DFT results

Task: estimate the r2SCAN+rVV10 result for the reaction Si-C + CH3OH → Si-OCH3 + H-C of one molecule with one Si-C bond in a-SiCN:H with 39 at.% H (modeled as Si36N22C28H54) (single typical site: bond length 1.9 Å, Si under attack with 1 N and 3 C neighbors, departing C with 1 H and 3 Si neighbors and angles to the bond of 104°, 110° and 121°) (remark: the glass is a bond-switching model).
Answer: ΔZPE of the pre-reaction complex (vs. free molecule + bare glass) 0.04 eV, zero-point energy (ZPE) contribution to the transition state energy, referenced to the isolated molecule and the empty glass -0.04 eV and zero-point energy correction to the reaction energy (relative to the free gas and the empty glass) 0.07 eV

Task: estimate the r2SCAN+rVV10 result for the reaction P=O + HF → P(F)-OH of one molecule with one P=O bond in PSG with a cation fraction P/(P + Si) of 1/9 (model Si32P4O74) (at one 1.46 Å bond picked as typical, with the attacked P bonded to 4 O, and the double bond's O to 1 P) (remark: the glass is a bond-switching model).
Answer: ΔZPE of the pre-reaction complex (vs. free molecule + bare glass) 0.07 eV, zero-point energy (ZPE) contribution to the transition state energy, referenced to the isolated molecule and the empty glass 0.05 eV and zero-point energy correction to the reaction energy (relative to the free gas and the empty glass) 0.13 eV

Task: estimate the r2SCAN+rVV10 result for the reaction Si-O + CH3OH → Si-OCH3 + H-O of one molecule with one Si-O bond in organosilica glass (SiCOH) with Si:CH3 = 3:2 (model composition Si27C18O45H54) (one bond chosen as representative, 1.62 Å long, coordination 3 O + 1 C at the attacked Si and 2 Si at the leaving O, angle at that O 150°) (remark: the glass is a bond-switching model).
Answer: ΔZPE of the pre-reaction complex (vs. free molecule + bare glass) 0.05 eV, zero-point energy (ZPE) contribution to the transition state energy, referenced to the isolated molecule and the empty glass -0.03 eV and zero-point energy correction to the reaction energy (relative to the free gas and the empty glass) 0.06 eV

Task: estimate the r2SCAN+rVV10 result for the reaction Si-Si + H2 → Si-H + H-Si of one molecule with one Si-Si bond in a-Si:H (10% H, H12Si108 cell) (representative site, bond length 2.44 Å, first shell of attacked Si: 4 Si, first shell of leaving Si: 4 Si at 99°, 107°, 132° to the bond) (remark: a learned potential made the glass; some cells of the glass have a lower form).
Answer: ΔZPE of the pre-reaction complex (vs. free molecule + bare glass) 0.08 eV and zero-point energy correction to the reaction energy (relative to the free gas and the empty glass) 0.14 eV

Task: estimate the r2SCAN+rVV10 result for the reaction Si-N + NH3 → Si-NH2 + H-N of one molecule with one Si-N bond in Hf2Si2O5N2 in non-crystalline form (single bond of length 1.78 Å chosen for a low saddle-point energy, nearest neighbours 2 O and 2 N for the attacked Si, 1 Si and 3 Hf for the leaving N, angles to the bond at the latter 98°, 112° and 136°) (remark: a learned potential made the glass; other bonds change too).
Answer: ΔZPE of the pre-reaction complex (vs. free molecule + bare glass) 0.17 eV and zero-point energy correction to the reaction energy (relative to the free gas and the empty glass) 0.08 eV

Task: estimate the r2SCAN+rVV10 result for the reaction Si-N + HCl → Si-Cl + H-N of one molecule with one Si-N bond in amorphous SiOCN containing 11 atomic percent hydrogen (modeled as Si40O40N18C10H14) (one typical site, bond length 1.74 Å, attacked Si bound to 3 O and 1 N, leaving N bound to 1 H and 2 Si with angles of 107° and 139° to that bond) (remark: the glass is a bond-switching model).
Answer: ΔZPE of the pre-reaction complex (vs. free molecule + bare glass) 0.05 eV

Task: estimate the r2SCAN+rVV10 result for the reaction P=O + NH3 → P(NH2)-OH of one molecule with one P=O bond in B- and P-doped silica glass with B:P:Si = 3:2:14 (simulated as Si28B6P4O75) (for a typical P=O bond of 1.45 Å, d(P–O) = 1.45, 1.56, 1.56, 1.58 Å at the attacked P, doubly bonded O coordinated to 1 P) (remark: the glass is a bond-switching model; other bonds change too).
Answer: ΔZPE of the pre-reaction complex (vs. free molecule + bare glass) 0.19 eV